DFT results

fcc Al, Alᵢ×, 36-atom cell, from the pure elements by DFT-PBEsol → E_form 3.11 eV
tetragonal OSeTh (space group P4/nmm), V(O)×, 24-atom cell, from the pure elements by DFT-PBEsol → E_form 6.06 eV
triclinic AlAs₄Ga₃ (space group P1), As(Ga)× (site 2 of 3), under +1% of biaxial strain in the (001) plane ({311} on the underlying cubic axes), 32-atom cell, from the pure elements by DFT-PBEsol → E_form 1.94 eV
rhombohedral NiRu (space group R3̄m), V(Ni)×, 32-atom cell, Ni-rich by DFT-PBEsol → E_form 2.04 eV
cubic AgSn₂ (space group Fm3̄m), Snᵢ×, 24-atom cell, Ag-rich by DFT-PBEsol (remark: doubtful: it includes the strain energy of another functional's geometry) → E_form 0.39 eV
rutile-type O₂Si, V(O)×, 24-atom cell, Si-rich by r²SCAN+rVV10 (remark: doubtful: it includes the strain energy of another functional's geometry) → E_form 2.60 eV
monoclinic AlGa₃InSb₅ (space group Cm), V(Sb)× (next to 4 Ga), 30-atom cell, from the pure elements by PET-OMat-S (machine-learned potential) → E_form 2.41 eV
rhombohedral HfSi₂Ta (space group R3̄m), V(Ta)×, 28-atom cell, from the pure elements by PET-OMat-S (machine-learned potential) → E_form 1.55 eV
C3Si2 (space group R3m), neutral Si vacancy (site 1 of 4), 40-atom cell, Si-rich by DFT-PBEsol → E_form 6.01 eV
trigonal Hf₂O₆Th (space group P3̄1m), Liᵢ×, 27-atom cell, from the pure elements by r²SCAN+D3(BJ)-ATM → E_form 0.83 eV
epsilon-NTa (space group P6̄2m), V(Ta)× (3-fold site), 36-atom cell, Ta-rich by MACE-MPA-0 (machine-learned potential) → E_form 1.49 eV
tetragonal CdMgTe₂ (space group P4̄m2), Teᵢ×, 32-atom cell, from the pure elements by DFT-r2SCAN → E_form 1.67 eV
tetragonal AlInN₂ (space group I4̄2d), Al(In)×, 32-atom cell, from the pure elements by PET-OMat-S (machine-learned potential) → E_form -2.44 eV
nevskite (BiSe), V(Se)× (site 1 of 3), 36-atom cell, Se-rich by SevenNet-0+D3(BJ) (machine-learned potential) → E_form 1.69 eV
triclinic LaO₃Y (space group P1), Hᵢ×, 30-atom cell, from the pure elements by DFT-PBEsol (remark: doubtful: it includes the strain energy of another functional's geometry) → E_form 1.70 eV
InGaAl2O6 (space group Cm), neutral O vacancy (next to 3 Al and 1 Ga), 30-atom cell, from the pure elements by MACE-MPA-0 (machine-learned potential) (remark: doubtful: it relaxed to a cell whose proportions differ from the given one's by over 8%) → E_form 4.95 eV
cubic Hf₃N₄Ti (space group Pm3̄m), V(N)× (next to 4 Hf and 2 Ti), 32-atom cell, from the pure elements by SevenNet-l3i5 (machine-learned potential) → E_form 2.84 eV
GeSi3O8 (space group Immm), neutral Ge-on-Si antisite (site 2 of 2), 36-atom cell, from the pure elements by revPBE+D3(BJ) (remark: doubtful: it includes the strain energy of another functional's geometry) → E_form 3.50 eV
monoclinic AlGaSb₂ (space group C2/m), V(Al)×, 32-atom cell, from the pure elements by MACE-MPA-0 (machine-learned potential) → E_form 0.26 eV
rhombohedral CdMgSSe (space group R3m), S(Se)×, 28-atom cell, from the pure elements by DFT-PBEsol (remark: doubtful) → E_form -0.24 eV
Ti4Si3Ge (space group Fmmm), neutral Si vacancy (next to 2 Ge, 2 Si and 8 Ti), 32-atom cell, from the pure elements by PET-MAD-S 1.6 (machine-learned potential) → E_form 1.48 eV
hexagonal MoN₅W₄ (space group P6̄m2), V(N)× (site 3 of 3), 40-atom cell, from the pure elements by TPSS (remark: doubtful: it includes the strain energy of another functional's geometry) → E_form 0.12 eV
trigonal C₃GeSi₈ (space group P3m1), V(Si)× (site 6 of 8), 36-atom cell, from the pure elements by PET-OMat-S (machine-learned potential) → E_form -1.39 eV
Ge3Si5 (space group P3m1), neutral Ge vacancy (site 2 of 3), 32-atom cell, Si-rich by DFT-PBEsol → E_form 3.25 eV
rhombohedral CaMgO₂ (space group R3̄m), V(Mg)×, 28-atom cell, from the pure elements by SevenNet-l3i5 (machine-learned potential) → E_form 7.58 eV
monoclinic Pt₃S₂Se₆Ta (space group Pm), V(Pt)× (next to 2 S and 4 Se), 36-atom cell, from the pure elements by PBE+rVV10L (remark: doubtful: it includes the strain energy of another functional's geometry) → E_form 2.70 eV
Be2GaTi3 (space group P-3m1), neutral Ga-on-Be antisite, 36-atom cell, from the pure elements by DFT-r2SCAN → E_form -0.35 eV
KLaCl4 (space group R-3m), neutral Cl vacancy (4-fold site), 24-atom cell, from the pure elements by MACE-MPA-0+D3(BJ) (machine-learned potential) → E_form 3.78 eV
Fe3Ag (space group Pm-3m), neutral Fe vacancy, 32-atom cell, Fe-rich by MACE-MPA-0 (machine-learned potential) → E_form 0.90 eV
TiNbC (space group P3m1), neutral C vacancy, 27-atom cell, from the pure elements by DFT-PBEsol → E_form 2.38 eV
alpha-Sn, Cuᵢ×, 32-atom cell, from the pure elements by r²SCAN+D3(BJ)-ATM (remark: doubtful) → E_form 1.57 eV
rhombohedral Ba₂BrCuO₂ (space group R3̄m), V(Ba)×, 24-atom cell, from the pure elements by SevenNet-0 (machine-learned potential) → E_form 5.30 eV